First-principles data

Ru2S2SeSn (space group No. 7) by PBEsol -> bulk modulus B 138 GPa
LiGa3 (space group Pm-3m), (111) surface, 4.6 Å film by PBEsol -> work function Φ 4.06 eV
O3Te(1 0 0) surface (space group No. 62), film 13.2 angstroms in thickness by RPBE (remark: doubtful: it includes the strain energy of another functional's geometry) -> specific surface energy 0.89 J m-2
AlInO4Zn (space group No. 160) by LDA+U -> V/N 10.9 Å^3/atom
simple cubic Se (space group No. 221) by MACE-MPA-0 (machine-learned potential) -> polycrystalline P-wave velocity 3.948 km s⁻¹, transverse sound velocity v_t of the polycrystalline aggregate 1.603 km s⁻¹, Debye temperature derived from elastic moduli 188.7 K; vs expt.: Se (P3121): Debye temperature = 152 K (calorimetric, low-temperature limit); Se (amorphous): longitudinal speed of sound = 1.84 km/s (ultrasonic), transverse speed of sound = 0.96 km/s (290 K)
NbO6Ta2(10-10) surface (space group No. 164), film 6.3 angstroms in thickness by PBE -> work function Φ 4.14 eV
PaSO (space group F-43m), N substituting for S, 1 in 8 by r2SCAN -> mean density of states in a window of roughly ±0.4 eV centred on E_F 1.310 states/eV per atom
Al2GaSb3(1 0 0) surface (space group No. 44), film 6.5 angstroms in thickness by PBEsol -> average nearest-neighbor distance ⟨d_NN⟩ 2.659 Å, slab thickness between the outermost nuclei 4.901 Å, min. internuclear distance 2.642 Å
Cd3Hg3S3Se2Te (space group No. 157) by PET-OMAD-S (machine-learned potential) -> V/N 27.6 Å^3/atom
CdCl2, Se substituting for Cl in a sheet, 1 in 24 by LDA (remark: doubtful: it includes the strain energy of another functional's geometry) -> substitution energy 3.07 eV
GeN4Si2 (space group No. 6), Va_N (q = 0) (site 3 of 8), 28 atoms/cell by LDA (remark: doubtful) -> total magnetic moment per cell 0.115 μ_B, maximum site-projected spin moment 0.012 μ_B
hcp Ti(10-10) surface, film 5.1 angstroms in thickness by PBE -> average nearest-neighbor distance ⟨d_NN⟩ 2.739 Å, slab thickness between the outermost nuclei 3.118 Å, min. internuclear distance 2.739 Å